Simulation summary

Q: What does r²SCAN+SOC give for intermetallic Hf<sub>2</sub>Sn [I4/mmm, No. 139] (-1.5% biaxial strain in the (001) plane)?
A: The volume is 21.3 Å³ per atom.

In the lab, As2Te3 (C2/m) shows a band gap of 1.0 eV (298 K).
Q: What does HSE06+D3(BJ) give for monoclinic As<sub>2</sub>Te<sub>3</sub>?
A: The computed band gap is 0.76 eV.

Task: estimate the r2SCAN result for Mg<sub>2</sub>GeSiP<sub>4</sub> [I-4, No. 82] (remark: doubtful).
Answer: mean electron mass 0.38 electron masses

Q: What does PBEsol give for intermetallic Ta<sub>5</sub>Nb [P-3m1, No. 164]?
A: The volume is 17.6 Å³ per atom.